1. oxygen vacancy with incorporated hydrogen near the interface between amorphous Al$_{2}$O$_{3}$ and the amorphous SiO$_{2}$ beneath it, a-Al$_{2}$O$_{3}$ side of interface 1, d = 5.2 Å: r²SCAN (remark: one site in one model; includes a wider rearrangement of the stack; a lower structure may be missing; the passivant doesn't stay bonded at the defect; its depth differs with its charge; not checked against measurements) E$_{b}$(H) referenced to H interstitial 2.1 Å inside a-Al$_{2}$O$_{3}$, bound > 0, E$_{F}$ = E$_{V}$ of a-Al$_{2}$O$_{3}$ 1.35 eV